Simulation summary

Calculations on Ir self-diffusion in bulk Ir with rev-vdW-DF2 (remark: the same calculation in r2SCAN missed its lab check) yield a migration barrier of the Ir vacancy of 2.59 eV and a migration barrier of the Ir self-interstitial of 0.09 eV. With RPBE, we obtain for Ir self-diffusion along the coincidence interface of Ir(111) with N-terminated wurtzite AlN(000-1) (4:3 lattice match, 30° rotation, strains of 1% and 1% in AlN) (remark: the same calculation in r2SCAN missed its lab check; an idealized interface) a diffusion barrier of the Ir vacancy along [-101] of 1.38 eV, a diffusion barrier of the Ir vacancy along [1-21] of 1.38 eV, an Em^SIA along [-101] for Ir of 2.25 eV and an Em^SIA along [1-21] for Ir of 2.25 eV. With RPBE, we obtain for Ir self-diffusion along the coincidence interface of Ir(111) with Al-terminated α-Al2O3(0001) (3:1 lattice match, 30° rotation, strains of -1.1% and -1.1% in Al₂O₃) (remark: the same calculation in r2SCAN missed its lab check; an idealized interface; the cell's two interfaces act on each other across the thin layer) a diffusion barrier of the Ir vacancy along [-101] of 2.26 eV, a diffusion barrier of the Ir vacancy along [1-21] of 2.26 eV, an Em^SIA along [-101] for Ir of 2.09 eV and an Em^SIA along [1-21] for Ir of 2.09 eV.